First-principles data

GaF3(01-12) with an extra GaF3 formula unit, reaction Ga* + 3 F* + 2 SiBr4(g) → GaFBr2(g) + 2 SiFBr3(g) at the added Ga atom (originally bonded to 6 F), 2.01 nm^2 surface supercell | rev-vdW-DF2//r²SCAN+rVV10 (remark: r2SCAN+rVV10 missed its lab check on which materials etch) | overall ΔE per removed atom: 0.14 eV
six-coordinate site of α-AlF3(01-12), reaction Al* + 3 F* + 3 Zn(C2H5)2(g) → Al vacancy + Al(C2H5)3(g) + 3 ZnF(C2H5)(g) at a top Al atom (originally bonded to 6 F), 1.92 nm^2 surface supercell | rev-vdW-DF2//r²SCAN+rVV10 (remark: r2SCAN+rVV10 missed its lab check on which materials etch) | overall ΔE per removed atom: 7.00 eV
solid MnCl2 [R-3m], etch reaction MnCl2(s) + 2 HCOOH(g) → Mn(HCOO)2(g) + 2 HCl(g) | ωB97M-V//r²SCAN+rVV10 (remark: only r2SCAN+rVV10 has a lab check's verdict) | overall ΔE per removed atom: 2.76 eV
Cl-terminated (-111) surface of monoclinic HfO2 with 9.2 Cl atoms per nm², reaction Hf* + 4 Cl* + 4 Htfac(g) → Hf vacancy + Hf(tfac)4(g) + 4 HCl(g) (tfac = trifluoroacetylacetonate) at a top Hf atom (originally bonded to 4 O and 3 Cl), 1.31 nm^2 surface supercell | ωB97M-V//r²SCAN+rVV10 (remark: r2SCAN+rVV10 missed its lab check on which materials etch; includes the strain of a crowded layer; may include a rearrangement of the surface) | overall ΔE per removed atom: 0.26 eV
solid BaF2 [Fm-3m], etch reaction BaF2(s) + 2 PMe3(g) → BaF2(PMe3)2(g) | HSE06-D3(BJ)//r²SCAN+rVV10 (remark: only r2SCAN+rVV10 has a lab check's verdict) | overall ΔE per removed atom: 2.79 eV
bare r-GeO2(110) (r = rutile), reaction Ge* + 4 Hacac(g) → Ge vacancy holding 4 H + Ge(acac)4(g) at a top Ge atom (originally bonded to 5 O), 1.43 nm^2 surface supercell | HSE06-D3(BJ)//r²SCAN+rVV10 (remark: r2SCAN+rVV10 missed its lab check on which materials etch; sensitive to the slab's thickness) | overall ΔE per removed atom: -0.68 eV
HfF4(-111), reaction Hf* + 4 F* + 2 CH4(g) → Hf vacancy + HfF2(CH3)2(g) + 2 HF(g) at a top Hf atom (originally bonded to 6 F), 1.78 nm² cell | HSE06-D3(BJ)//r²SCAN+rVV10 (remark: r2SCAN+rVV10 missed its lab check on which materials etch) | overall ΔE per removed atom: 7.24 eV
solid PdCl2 [Pnnm], etch reaction PdCl2(s) + 2 HNMe2(g) → Pd(NMe2)2(g) + 2 HCl(g) | HSE06-D3(BJ)//r²SCAN+rVV10 (remark: only r2SCAN+rVV10 has a lab check's verdict) | overall ΔE per removed atom: 4.02 eV
fluorinated (111)-oriented slab of bixbyite Y2O3 with 3.1 × 10¹⁴ fluorine atoms per cm², reaction Y* + 3 F* + 2 pyridine(g) → Y vacancy + YF3(py)2(g) (py = pyridine) at a top Y atom (originally bonded to 3 O and 3 F), 1.94 nm^2 surface supercell | ωB97M-V//r²SCAN+rVV10 (remark: not checked against measurements) | overall ΔE per removed atom: 6.44 eV
bulk TiO2 [P42/mnm], etch reaction TiO2(s) + 4 CH3SH(g) → Ti(SCH3)4(g) + 2 H2O(g) | rev-vdW-DF2//r²SCAN+rVV10 (remark: only r2SCAN+rVV10 has a lab check's verdict) | overall ΔE per removed atom: 2.15 eV
CuCl(110), reaction Cu* + Cl* + HNMe2(g) → Cu vacancy + Cu(NMe2)(g) + HCl(g) at a top Cu atom (originally bonded to 3 Cl), 1.60 nm² cell | HSE06-D3(BJ)//r²SCAN+rVV10 (remark: r2SCAN+rVV10 missed its lab check on which materials etch; the whole slab distorted, so it may not be the real surface) | overall ΔE per removed atom: 4.55 eV
fluorine-terminated m-ZrO2(-111) with a F surface density of 18.0 nm⁻², reaction Zr* + 4 F* + 3 H2O(g) → Zr vacancy + ZrF(OH)3(g) + 3 HF(g) at a top Zr atom (originally bonded to 6 F; already out on the surface, 6.4 Å from its lattice site), rebuilt surface geometry, in-plane cell area 1.33 nm² | rev-vdW-DF2//r²SCAN+rVV10 (remark: r2SCAN+rVV10 missed its lab check on which materials etch; the surface has many rebuilt forms, and lower ones may exist; the surface is metastable, as it has a lower form) | overall ΔE per removed atom: 3.66 eV
β-phase ZrF4(100) with a single added ZrF4 unit, reaction Zr* + 4 F* + 4 NH3(g) → Zr(NH2)4(g) + 4 HF(g) at the added Zr atom (originally bonded to 6 F), 1.54 nm^2 surface supercell | r²SCAN+rVV10 (remark: this method missed its lab check on which materials etch) | overall ΔE per removed atom: 7.33 eV
β-PbF2(111) surface, reaction Pb* + 2 F* + SiH4(g) → Pb vacancy + PbHF(g) + SiH3F(g) at a top Pb atom (originally bonded to 7 F), 1.35 nm^2 surface supercell | r²SCAN+rVV10 (remark: this method missed its lab check on which materials etch; may include a rearrangement of the surface; the vacancy's form may be peculiar to r2SCAN+rVV10) | overall ΔE per removed atom: 2.94 eV
clean MgO(100) slab, reaction Mg* + 2 HCl(g) + DME(g) → Mg vacancy holding 2 H + MgCl2(DME)(g) (DME = 1,2-dimethoxyethane) at a top Mg atom (originally bonded to 5 O), 1.41 nm^2 surface supercell | ωB97M-V//r²SCAN+rVV10 (remark: not checked against measurements) | overall ΔE per removed atom: -0.80 eV
solid SnF4 [I4/mmm], etch reaction SnF4(s) + 2 NH3(g) → SnF4(NH3)2(g) | HSE06-D3(BJ)//r²SCAN+rVV10 (remark: only r2SCAN+rVV10 has a lab check's verdict) | overall ΔE per removed atom: -0.61 eV
CrF3(01-12) surface at its five-coordinated site, reaction Cr* + 3 F* + H(Me2amd)(g) → Cr vacancy + CrF2(Me2amd)(g) + HF(g) (Me2amd = N,N'-dimethylacetamidinate) at a top Cr atom (originally bonded to 5 F), 1.27 nm^2 surface supercell | r²SCAN+rVV10 (remark: this method missed its lab check on which materials etch; includes a rearrangement of the surface) | overall ΔE per removed atom: 5.91 eV
bulk HfF4 [C2/c], etch reaction HfF4(s) + N2H4(g) → HfF4(N2H4)(g) | r²SCAN+rVV10 | overall ΔE per removed atom: 1.56 eV
solid Ga2O3 [C2/m], etch reaction 1/2 Ga2O3(s) + 3 HCl(g) + 2 NMe3(g) → GaCl3(NMe3)2(g) + 1.5 H2O(g) | RPBE//r²SCAN+rVV10 (remark: only r2SCAN+rVV10 has a lab check's verdict) | overall ΔE per removed atom: -2.02 eV
solid ScF3 [Pm-3m], etch reaction ScF3(s) + 2 C2H6(g) → ScF(C2H5)2(g) + 2 HF(g) | rev-vdW-DF2//r²SCAN+rVV10 (remark: only r2SCAN+rVV10 has a lab check's verdict) | overall ΔE per removed atom: 8.44 eV
(110) facet of MgF2, reaction Mg* + 2 F* + 2 Hdmae(g) → Mg vacancy + Mg(dmae)2(g) + 2 HF(g) (dmae = 2-dimethylaminoethoxide) at a top Mg atom (originally bonded to 5 F), 1.58 nm^2 surface supercell | HSE06-D3(BJ)//r²SCAN+rVV10 (remark: r2SCAN+rVV10 missed its lab check on which materials etch) | overall ΔE per removed atom: 5.77 eV
solid La2O3 [P-3m1], etch reaction 1/2 La2O3(s) + 3 HCl(g) + 2 CO(g) → LaCl3(CO)2(g) + 1.5 H2O(g) | r²SCAN+rVV10 (remark: the last uptake includes an O atom's return to its site) | overall ΔE per removed atom: -0.42 eV
LaCl3(10-10), reaction La* + 3 Cl* + 2 HI(g) → La vacancy + LaClI2(g) + 2 HCl(g) at a top La atom (originally bonded to 8 Cl), 1.96 nm² cell | RPBE//r²SCAN+rVV10 (remark: r2SCAN+rVV10 missed its lab check on which materials etch) | overall ΔE per removed atom: 2.31 eV
fluorinated α-Al2O3 (0001) surface with an F coverage of 15.3 nm⁻², reaction Al* + 3 F* + 2 CH3COOH(g) → Al vacancy + AlF(CH3COO)2(g) + 2 HF(g) at a top Al atom (originally bonded to 3 O and 3 F), 1.37 nm^2 surface supercell | RPBE//r²SCAN+rVV10 (remark: r2SCAN+rVV10 missed its lab check on which materials etch) | overall ΔE per removed atom: 2.36 eV